Calculated properties

[r²SCAN ΔSCF on r²SCAN+rVV10 geometries] bare (110)-oriented tungsten surface, surface W atom (bonded to H and 10 W, and to C of the adsorbate; level with the adsorbate-free surface's top heavy atom) beside intact adsorbed pyridine, coverage = 0.88/nm2 (remark: its lab check passed, but had no case like this): W 4f7/2 binding energy (referenced to the Fermi level, calibrated to one measured line) = 31.15 eV, W 4f7/2 CLS relative to the substrate component = -0.24 eV, W 4f7/2 core-level shift excluding final-state screening, relative to the same line of the substrate = -0.11 eV, W 4f7/2 final-state shift vs. the substrate line = -0.13 eV